Simulation summary

A Zn-on-B substitution (next to 3 N) in AsB<sub>5</sub>N<sub>4</sub> (Imm2) (with 10% zinc) was studied in DFT-r2SCAN, where its mean density of states in a window of roughly ±0.4 eV centred on E_F equals 0.022 states/eV per atom.
A tin-for-titanium substitution (SnTi) in a sheet of TiZrTaSe6 (1/4 substitution) was studied in DFT-r2SCAN, where its WF equals 5.13 eV.
Within DFT-HSE06, Ni2Sn2Sb (P21/m) is found to have a mean density of states in a window of roughly ±0.2 eV centred on E_F of 0.318 states/eV per atom.
Within HISS, LaCuO3 (P21/c) (remark: doubtful) is found to have a conduction-band effective mass of 5.39 m₀.
Within DFT-r2SCAN, ScMoNi6 (Pmm2) is found to have a mean density of states in a window of roughly ±0.4 eV centred on E_F of 0.814 states/eV per atom.
HfZr2Ga2(100) surface (P4/mbm) (10.8 Å thick film) was studied in r2SCAN+SOC (remark: doubtful: it includes the strain energy of another functional's geometry), where its surface energy per unit area equals 2.21 J/m².
VOBr2I (C2/m) was studied in r2SCAN+D3(BJ), where its ρ_calc equals 4.758 g/cm^3, its mean nearest-neighbour (NN) spacing equals 2.215 angstrom, its a equals 13.48 angstrom, its cell parameter along the b axis equals 3.589 angstrom, its c equals 11.53 angstrom and its β angle of the conventional unit cell equals 117.8 °.
Within SevenNet-l3i5 (machine-learned potential), Re substituting for Ta in Ba4Ta2O9 (P63/m) (1 in 4) is found to have a substitution energy E_sub of 5.44 eV.
Within DFT-r2SCAN, a lithium-for-cadmium substitution (LiCd) in rock-salt cadmium(II) selenide (with 12.5% lithium) is found to have an a of 5.660 angstrom, an average nearest-neighbor distance at the 6-coordinate dopant site of 2.824 angstrom and a volume change per atom of -1.869 %.
Within DFT-r2SCAN, a neutral vacant iridium site (VIr) (site 3 of 3) in ordered LaIr2Sn1.5Ge0.5 (P-4m2) (30-atom supercell) is found to have an average outward movement of the atoms coordinating the defect site of -0.087 angstrom and a greatest distance moved by any host atom of 0.362 angstrom.
The (100) surface of Cs2AuH5 (I4mm) (15.5 Å film) was studied in DFT-HSE06, where its ionization energy equals 3.61 eV.
A cobalt-for-ruthenium substitution (CoRu) in CaRu2Zn2B (P4/mmm) (1/8 substitution) was studied in DFT-PBEsol, where its mean density of states in a window of roughly ±0.4 eV centred on E_F equals 0.622 states/eV per atom.
AgCuGa2Se4 (Amm2) was studied in DFT-r2SCAN, where its incompressibility equals 63 GPa.
Within DFT-PBEsol, a neutral vacant platinum site (VPt) in PtCu (I41/amd) (32-atom host supercell, Pt-rich regime) is found to have a formation energy of 1.24 eV.
HfZrVTe6 (Cm) was studied in PBEsol+DMFT, where its maximum dynamically screened moment of a d shell in the paramagnetic state equals 1.938 μB, its largest instantaneous d-electron local moment equals 2.477 μB and its effective mass enhancement equals 2.692.
A neutral silicon-on-germanium antisite (SiGe) (site 1 of 3) in ordered Ge0.625Si0.375 (P-4m2) (32-atom supercell) was studied in DFT-r2SCAN, where its average outward movement of the atoms coordinating the defect site equals -0.036 angstrom and its greatest distance moved by any host atom equals 0.037 angstrom.